compound	space group	system	functional	remark	surface energy [J/m²]
AgZnPO4 (silver zinc phosphate)	I-4	(100) surface, film 10.2 angstroms in thickness	SCAN+rVV10	doubtful: it includes the strain energy of another functional's geometry	0.7
PtNi3Si4	P21/m	(010) surface, 8.5 Å film	r²SCAN	-	1.8
Sr3IrN3	P63/m	(0001) surface, 13.1 Å film	HSE06	doubtful: it includes the strain energy of another functional's geometry	0.7
SnGeBi2Se5	Cm	(010) surface, 5.8 Å film	r²SCAN	-	0.1
Rb2SbF5 (rubidium pentafluoroantimonate(III))	Cmcm	(001) surface, film 10.2 angstroms in thickness	PBEsol	-	0.2
NiPt2(001) surface	I4_1/amd	film 5.7 angstroms in thickness	MEAM (force field)	-	2.2
Zn3Hg2Se3Te2(11-20) surface	R3m	film 4.2 angstroms in thickness	AM05	doubtful: it includes the strain energy of another functional's geometry	0.2
CaAl2O4 (calcium monoaluminate)	P2_1/m	(010) surface, film 3.8 angstroms in thickness	PBEsol	-	1.0
Ag8Sn3	C2/m	(100) surface, 9.1 Å film	PET-MAD-S 1.6 (machine-learned potential)	-	0.9
Ag2Cu3In	Cm	(010) surface, 7.6 Å film	r²SCAN	-	1.1
Ta4FePt	P4/mcc	(101) surface, 7.9 Å film	PBEsol	-	2.9
Ga3PSb2(11-20) surface	P3m1	film 8.3 angstroms in thickness	PET-OMat-S (machine-learned potential)	-	0.4
Cu2TlKCl4(100) surface	I222	film 11.0 angstroms in thickness	r²SCAN	-	0.2
CuNi3(100) surface	Imm2	film 7.4 angstroms in thickness	r²SCAN	-	2.3
Al3PtMg3Ge2(10-10) surface	P-62m	film 17.5 angstroms in thickness	LDA	doubtful: it includes the strain energy of another functional's geometry	1.0
Sr2Ag2NiO2Se2	I4/mmm	(100) surface, 7.9 Å film	PBEsol	-	0.8
Pd4Pt5(010) surface	Immm	film 16.5 angstroms in thickness	MACE-MPA-0 (machine-learned potential)	-	2.0
PtSc6Se2(10-10) surface	P-62m	film 12.9 angstroms in thickness	r²SCAN	-	0.7
Cs2PbZn2S4	C2/m	(010) surface, 8.1 Å film	HSE06	-	0.3
NiMo2W3(010) surface	Amm2	film 8.1 angstroms in thickness	HSE06	doubtful: it includes the strain energy of another functional's geometry	3.4
Y2LaMg5(100) surface	I4/mmm	film 10.6 angstroms in thickness	PBEsol	-	1.0
GaMo2C(11-20) surface	R3m	film 6.0 angstroms in thickness	SevenNet-l3i5 (machine-learned potential)	-	2.0
AgInSe2 (AISe)	R-3m	(11-20) surface, film 3.9 angstroms in thickness	HSE06	doubtful: it includes the strain energy of another functional's geometry	0.0
MgSrBaAs2(100) surface	Cmc2_1	film 9.0 angstroms in thickness	vdW-DF-cx	doubtful: it includes the strain energy of another functional's geometry	1.0